Calculated properties

Crystal  Case  Method  Remark  Result
polar orthorhombic Hf$_{0.5}$Zr$_{0.5}$O$_2$ (space group 29) with cation-site Mg at 6.25% and compensating O vacancies on 3.12% of the O sublattice  (001) film at 0% biaxial strain, one quasi-random Hf15Zr15Mg2O62 cell  DFT-LDA  not checked against measurements  lattice constant a 5.167 Å; lattice constant b 5.002 Å; lattice constant c 5.030 Å
Si(100)-(2×1), with one I on each dimer atom  etch step (*Si)2(*SiI)SiI + I(g) → (*Si)2SiI2 + *SiI• (I• breaking the Si-Si dimer bond), 1.18 nm² cell  rev-vdW-DF2//r2SCAN+rVV10  r2SCAN+rVV10 missed its lab check on barriers; a higher saddle may lie on the way; includes the strain of a crowded layer; semilocal DFT tends to lower or remove radicals' barriers; the saddle may be that of another motion; without the halogen atom's spin-orbit coupling  transition-state energy (relative to the separated reactants) 0.85 eV
neutral Ge–Si bond hydrolysis in GeH(GeH$_3$)$_2$–SiH$_3$ (SiGe cluster model) in water  3 further explicit waters, in pure water, direct path with no adduct  ωB97M-V/C-PCM//B3LYP-D4  this method missed its lab check; in ωB97M-V/SMD it lies below a neighboring minimum, so is no barrier from that side  Gibbs energy of the second transition state relative to the separated reactants (2 H transfers, 25 °C) 203.7 kJ/mol
amorphous In-Ga oxide (In:Ga = 1:1)  In atom (bonded to 6 O; 2.71 Å from the defect) at interstitial H (charge -1; as a hydroxyl; nearest metals Ga at 2.3 Å, In at 2.5 Å, In at 2.7 Å, In at 2.7 Å and In at 2.9 Å)  HSE06 on r2SCAN geometries  such values missed their lab check, which had only other elements; a learned potential made the glass; metals trap two of the electrons, and in HSE06 such forms are almost never as stable as charge +1  quadrupole coupling C_Q of ¹¹⁵In -247 MHz
reaction Rh(s) + Zn(C2H5)2(g) → RhZn(s) + 3/2 C(s) + 5/2 CH4(g)  -  rev-vdW-DF2  this method missed its lab check, putting depositions too far uphill  electronic reaction energy -3.01 eV; reaction free energy with each gas at 1 bar (200 °C) -3.75 eV; reaction free energy with each gas at 1 bar (300 °C) -3.89 eV; reaction free energy with each gas at 1 bar (400 °C) -4.02 eV
a free-standing (001) film of 6 cation layers cut from non-polar orthorhombic (Pbcn) ZrO2  indexed on a 5.0 × 5.6 × 5.2 Å cell, with 1 H2O taken up on each face per 28 Å² cell  r2SCAN+rVV10  not checked against measurements; the Pbcn crystal isn't quite a minimum; it may have no barrier to the lower form; only metastable  mean cation Bader charge in cation layer 1 (counted from the surface, mean of both faces) 2.65 e; mean cation Bader charge in cation layer 2 (counted from the surface, mean of both faces) 2.68 e; mean cation Bader charge in cation layer 3 (counted from the surface, mean of both faces) 2.68 e
ligand-exchange intermediate for MoO$_2$Br$_2$(g) + BH$_3$(g) → MoH(O)$_2$Br(g) + BH$_2$Br(g)  singlet, with both the old and the new bonds  PW6B95-D3(BJ)//ωB97X-D3(BJ)  not checked against measurements  enthalpy at 298 K relative to the separated reactants -55.3 kJ/mol
H$_2$S on bare θ-TaN(0001) with an Ta outermost layer  coverage 1.12 per nm², reacted: split into S (on Ta) and 2 × H (on Ta), 2 S-H bonds opened  vdW-DF2  the same calculation in r2SCAN+rVV10 missed its lab check; the surface is metastable, as it has a lower form; other products may be lower  reactive adsorption energy from the gas (negative if exothermic) -5.62 eV
isolated Hf atom on defective free-standing ML 1T-PtSe$_2$ (one V_Se, upper Se sublayer)  where it lands from above, in a periodic sheet of 47 atoms  r2SCAN+rVV10  -  highest filled level relative to the vacuum (on the atom's side) -5.46 eV; lowest empty level relative to the vacuum (on the atom's side) -4.10 eV
boron-doped Si$_3$Ge (P-4m2) containing 2.5×10²⁰ cm⁻³ of substitutional B_Ge (2.08% of that sublattice)  ordered alloy, periodic array of neutral dopants, at the undoped r2SCAN lattice  r2SCAN meta-GGA  not checked against measurements  change from spin-orbit coupling in the Fermi level's depth in the band (undoped host with as many holes in rigid bands) 0.035 eV
amorphous indium gallium zinc oxide with an atomic ratio of In:Ga:Zn = 2:1:1  O atom (bonded to 2 In and 2 Zn; 3.82 Å from the defect) at interstitial H (charge +1; as a hydroxyl; nearest metals Zn at 2.2 Å, Ga at 2.4 Å, Zn at 2.4 Å, In at 2.6 Å and In at 2.8 Å)  r2SCAN meta-GGA  not checked against measurements; a learned potential made the glass; without the cell's charged background, about 0.2 eV higher per unit of positive charge; with the core hole its sign may differ  initial-state O 1s binding-energy shift (relative to its element's mean in the defect-free film) 0.35 eV; initial-state O 1s binding-energy shift (relative to the same atom without the defect) 0.18 eV
gas-phase dissociative electron attachment e⁻ + ZnMe(CF3) → Zn(CF3)⁻ + CH3  -  PBE0-D3(BJ)//ωB97X-D3(BJ)  not checked against measurements  thermochemical threshold energy at 0 K 1.41 eV
gas-phase reaction B(NHMe)3 → B(NHMe)2 + NHMe  -  PBE0-D3(BJ)  -  B-N distance to the leaving ligand in the reactant 1.428 Å; total Wiberg-Mayer bond order to the leaving ligand 1.14; relaxed force constant of the bond that breaks 539 N/m; Bader charge on the leaving ligand in the reactant -0.75 e; electronic dissociation energy to unrelaxed fragments 511 kJ/mol
free-standing (101) slab of tetragonal (P42/nmc) ZrO$_2$ with 6 cation layers  indexed on a 3.6 × 3.6 × 5.2 Å cell, bare, doped with 2 Gd for Zr and 1 O vacancy per 45 Å² cell, dopants in the outermost cation layer  one-shot HSE06 on r2SCAN+rVV10 orbitals and geometries  not checked against measurements  solution energy (taking up bixbyite Gd2O3 and giving off monoclinic ZrO2) -0.786 eV per Gd
otherwise H-covered Si(001)-2×1  reaction SiHCl3(g) → SiHCl2* + Cl* (dissociative adsorption; SiHCl2 goes to the As atom and Cl to the Si atom) at the two atoms of one dimer (bare Si and bare As), 2.36 nm² cell  HSE06-D3(BJ)//r2SCAN+rVV10  r2SCAN+rVV10 missed its lab check on barriers; its electronic state is in doubt  reverse barrier 1.00 eV
polar o-Hf$_{0.5}$Zr$_{0.5}$O$_2$ with 25% of the cations replaced by Ti  stress-free, one quasi-random Hf12Zr12Ti8O64 cell  DFT (PBEsol)  -  mean static permittivity (at fixed strain) 33.9; static permittivity along the long axis a (at fixed strain) 27.7; static permittivity along b (at fixed strain) 39.4; static permittivity along the polar axis c (at fixed strain) 34.4
amorphous Si$_3$N$_4$ functionalized with NH$_2$ (4.3/nm²) and NH (4.3/nm²)  etch step (*N)SiF3 + HF(g) + NH3(g) → *NH + NH3(g) + SiF4(g) (HF breaking the last Si-N back bond, with NH3 as the proton's relay; once the site has reacted with 2 HF; the site also has a dative bond to *NH2), at the Si that starts bonded to F at 1.61, F at 1.61, F at 1.63, N at 1.73 and N at 2.15 Å, whose 1.73 Å bond breaks, 1.16 nm² cell  rev-vdW-DF2//r2SCAN+rVV10  r2SCAN+rVV10 missed its lab check on barriers; a higher saddle may lie on the way; its edge-sharing tetrahedra may be unusually reactive; one patch of a glass that a learned potential made; one site of one small amorphous model; the by-product is still bonded; the surface is metastable, as it has a lower form  reverse barrier (from the adsorbed products) 1.04 eV
the reaction RuH(PF3)* → Ru(PF3)* + H* on Al-terminated RuAl(100)  -  harmonic transition-state theory on r2SCAN+rVV10//rev-vdW-DF2  the same calculation in rev-vdW-DF2 missed its lab check on barriers  log10 of the forward rate constant in s⁻¹ (200 °C) 3.9; log10 of the forward rate constant in s⁻¹ (300 °C) 5.4; log10 of the forward rate constant in s⁻¹ (400 °C) 6.5; log10 of the backward rate constant in s⁻¹ (300 °C, per site at unit coverages) 12.1
amorphous InGaZnO4 of low density (5.53 g/cm³)  O atom (bonded to 1 In and 2 Ga at 1.81 to 2.15 Å), defect-free, quenched sample 5  HSE06 on r2SCAN geometries  such values missed their lab check; a learned potential made the glass  quadrupole coupling C_Q of ¹⁷O 5.92 MHz
amorphous In-Ga-O with In:Ga = 1:5  O atom (bonded to 1 In and 3 Ga at 1.93 to 2.11 Å), defect-free, quenched sample 2  r2SCAN with semicore states  such values missed their lab check; a learned potential made the glass  quadrupole coupling C_Q of ¹⁷O 1.59 MHz
the gas-phase dissociative electron attachment e⁻ + CF3NF2 → NF2CF2 + F⁻  parent molecule: pentafluoromethylamine  ωB97M-V//ωB97X-D3(BJ)  not checked against measurements  thermochemical threshold energy at 0 K 2.09 eV
clean TiN(100) surface  reaction [C5H4N]* + Ru(PhEt)(Et-chd) → [C5H4N]Ru(PhEt)* + Et-chd (Ru(PhEt)(Et-chd) = (1-ethyl-1,4-cyclohexadiene)(ethylbenzene)ruthenium) at a full inhibitor layer of pyridine (bound by pyridine → C5H4N* + ½ H2; 4.5 per nm²), 1.78 nm² cell, gas at 10 Pa  transition-state theory on optB88-vdW//r2SCAN+rVV10  not checked against measurements; from a constrained structure, not a true saddle; with estimated vibrations  log10 of the reaction probability per collision (250 °C) -57.4
the gas-phase dissociation Mo(C2H4)(CO)5⁺ → Mo(C2H4)(CO)4⁺ + CO  -  ωB97M-V//ωB97X-D3(BJ)  not checked against measurements; far from the other functionals  dissociation energy at 0 K 1.36 eV
the reaction N2H4* → NH2NH* + H* on Mo(110) precovered with 1.7 (CH3)3CN per nm²  1.75 nm² cell  RPBE//rev-vdW-DF2  the clean surface's cell may differ in width  energy of the transition state less that on the clean surface, both relative to the gas 0.09 eV